First-principles data

GGA-PBEsol predicts that intermetallic Au$_{3}$Ag$_{2}$(001) surface [Immm, No. 71] (t$_{film}$ = 14.3 Å) has a γ$_{surf}$ of 1.16 J/m2. PET-OMat-S (machine-learned potential) gives AlBNSb(11$\bar{2}$0) surface [P3m1, No. 156] (t$_{film}$ = 6.8 Å) a γ$_{surf}$ of 0.20 J/m2. RPBE gives hexagonal antiperovskite Ba$_{3}$NSb(11$\bar{2}$0) surface [P6$_{3}$/mmc, No. 194] (t$_{film}$ = 15.2 Å) (remark: doubtful: it includes the strain energy of another functional's geometry) a γ$_{surf}$ of 0.50 J/m2. MACE-MPA-0 (machine-learned potential) predicts that ordered Cd$_{0.5}$Mg$_{0.5}$O(10$\bar{1}$0) surface [R$\bar{3}$m, No. 166] (t$_{film}$ = 3.6 Å) has a γ$_{surf}$ of 1.22 J/m2.